Task: estimate the DFT (r2SCAN) result for orthorhombic CsHg$_{2}$TlTe$_{4}$ (space group I222) (remark: doubtful: two programs disagree under PBEsol).
Answer: extinction coefficient at 589 nm 1.012

Q: What does hybrid DFT (HSE06) give for ordered In0.2Al0.2Ga0.6Sb (space group Cm) (remark: doubtful)?
A: The extinction coefficient at 589 nm is 0.918.

Task: estimate the DFT (r2SCAN) result for orthorhombic Ti$_{3}$O$_{4}$ (space group Fmmm) (remark: doubtful: two programs disagree under PBEsol).
Answer: extinction coefficient at 589 nm 3.185 and extinction coefficient at 193 nm 0.519

Task: estimate the DFT (r2SCAN) result for orthorhombic ZnCd$_{7}$SeTe$_{7}$ (space group Pmm2) (remark: doubtful).
Answer: extinction coefficient at 589 nm 0.239 and extinction coefficient at 193 nm 2.254

Task: estimate the DFT-PBEsol result for hexagonal ZrVB$_{4}$ (space group P6/mmm) (remark: doubtful: two programs disagree under PBEsol).
Answer: extinction coefficient at 589 nm 2.665

Q: What does rev-vdW-DF2 give for monoclinic ZrW$_{2}$MoSe$_{5}$S$_{3}$ (space group Pm) (remark: doubtful)?
A: The extinction coefficient at 589 nm is 0.759.

Q: What does TPSS give for orthorhombic HfScAs (space group Pmm2) (remark: doubtful)?
A: The extinction coefficient at 589 nm is 2.508.

Task: estimate the LAK result for cubic Li$_{8}$Rh$_{4}$Al$_{3}$Ga (space group P$\bar{4}$3m) (remark: doubtful).
Answer: extinction coefficient at 589 nm 3.725

Task: estimate the TASK result for Zn8SeTe7 (space group Pmm2) (remark: doubtful).
Answer: extinction coefficient at 589 nm 0.000 and extinction coefficient at 193 nm 2.398

Q: What does DFT-PBEsol give for monoclinic Na$_{5}$AgAs$_{2}$S$_{8}$ (space group Pm) (remark: doubtful)?
A: The extinction coefficient at 589 nm is 0.289.

Task: estimate the DFT-PBEsol result for orthorhombic RbCsAu$_{4}$AsP (space group F222) (remark: doubtful).
Answer: extinction coefficient at 589 nm 2.235

Task: estimate the hybrid DFT (HSE06) result for NaAg5As2S8 (space group Pm) (remark: doubtful).
Answer: extinction coefficient at 589 nm 0.119

Q: What does DFT-PBEsol give for a neutral Hf monovacancy (VHf) in tetragonal HfTiN$_{2}$ (space group I4$_{1}$/amd) (32-site supercell) (remark: doubtful)?
A: The extinction coefficient at 589 nm is 1.530.

Q: What does DFT (r2SCAN) give for Cu on the Mg site (CuMg) in rhombohedral MgPtO$_{3}$ (space group R3c) (1 out of 8) (remark: doubtful)?
A: The extinction coefficient at 589 nm is 0.485.

Q: What does MN15-L give for trigonal Sc$_{2}$In$_{3}$AlN$_{6}$ (space group P31m) (remark: doubtful)?
A: The extinction coefficient at 589 nm is 0.198.

Task: estimate the DFT-PBEsol result for S on the Br site (SBr) in cubic potassium hexabromoosmate(IV) (space group Fm$\bar{3}$m) (doped with 16.7% sulfur) (remark: doubtful: two programs disagree under PBEsol).
Answer: extinction coefficient at 589 nm 1.078

Task: estimate the HSE06+D3(BJ) result for triclinic Si$_{2}$Sb$_{2}$Te$_{3}$S$_{3}$ (space group P1) (remark: doubtful).
Answer: extinction coefficient at 589 nm 0.815

Q: What does DFT (r2SCAN) give for orthorhombic HfNb$_{2}$B$_{4}$ (space group Immm) (remark: doubtful: two programs disagree under PBEsol)?
A: The extinction coefficient at 589 nm is 3.113.

Task: estimate the DFT (r2SCAN) result for monoclinic BeZn$_{2}$Hg$_{2}$Te$_{5}$ (space group Pm) (remark: doubtful: two programs disagree under PBEsol).
Answer: extinction coefficient at 589 nm 0.525

Q: What does DFT (r2SCAN) give for VSe (space group Pnma) (remark: doubtful: two programs disagree under PBEsol)?
A: The extinction coefficient at 589 nm is 2.508.

Task: estimate the optB88-vdW result for tetragonal Li$_{4}$Rh$_{2}$AlGa (space group P$\bar{4}$m2) (remark: doubtful).
Answer: extinction coefficient at 589 nm 3.687 and refractive index at 193 nm 1.186

Q: What does r²SCAN+D4 give for InAl3GaSb5 (space group Cm) (remark: doubtful)?
A: The extinction coefficient at 589 nm is 0.692.

Task: estimate the DFT-PBEsol result for SrTeV2O8 (space group C2/m) (remark: doubtful: two programs disagree under PBEsol).
Answer: extinction coefficient at 589 nm 0.519 and extinction coefficient at 193 nm 1.485

Task: estimate the DFT (r2SCAN) result for orthorhombic mercuric sulfide (space group Pmn2$_{1}$) (remark: doubtful: two programs disagree under PBEsol).
Answer: extinction coefficient at 589 nm 0.587